diamond cubic Si [No. 227], V_Si-V_Si associate, charge -1, spin 1/2, about Cs symmetry, nucleus: Si with 3 Si at 2.37 to 2.44 Å, 4.36 Å from the atom with the most spin, mean of 2 alike by DD-PBE0 on HSE06 geometries (remark: the ground state is unsure; may not be the lowest state of this charge; may be spin-contaminated; not the lowest state that a search found; the isotropic part lacks core polarization) → isotropic HFCC of ²⁹Si -127 MHz, A_dip(²⁹Si) (A∥ = A_iso + 2A_dip) -5.57 MHz
beta-Si3N4 [P63/m], O on N's site, charge -2, spin 1/2, on the N site with 3 Si at a mean 1.74 Å, about C1 symmetry, nucleus: Si with 1 O at 1.68 Å and 3 N at 1.79 to 1.83 Å, 2.92 Å from the atom with the most spin by DFT-HSE06 (remark: this charge is never the stable one; the isotropic part lacks core polarization) → isotropic HFCC of ²⁹Si -308 MHz, A_dip(²⁹Si) (A∥ = A_iso + 2A_dip) -17.9 MHz
low quartz (SiO2), F_i-B_Si associate, charge -1, spin 1/2, about C1 symmetry, nucleus: Si with 1 F at 1.64 Å and 4 O at 1.64 to 1.85 Å, 1.66 Å from the atom with the most spin by DFT-HSE06 (remark: the isotropic part lacks core polarization) → isotropic HFCC of ²⁹Si 57.3 MHz, A_dip(²⁹Si) (A∥ = A_iso + 2A_dip) -2.21 MHz
4H-SiC [P63mc], interstitial O, 4H polytype, charge +1, spin 1/2, about Cs symmetry, nucleus: Si with 1 O at 1.76 Å and 3 C at 1.83 to 1.86 Å, 2.55 Å from the atom with the most spin, mean of 2 alike by DFT-HSE06 (remark: the isotropic part lacks core polarization) → isotropic HFCC of ²⁹Si -22.5 MHz, A_dip(²⁹Si) (A∥ = A_iso + 2A_dip) -1.75 MHz
sinoite (Si2N2O), point defect V_N, charge -2, spin 1/2, about C1 symmetry, nucleus: Si with 1 O at 1.72 Å, 2 N at 1.88 to 1.98 Å and 2 Si at 2.36 to 2.37 Å, with the most spin by r2SCAN on HSE06 geometries (remark: the isotropic part lacks core polarization) → isotropic HFCC of ²⁹Si -416 MHz, A_dip(²⁹Si) (A∥ = A_iso + 2A_dip) -24.5 MHz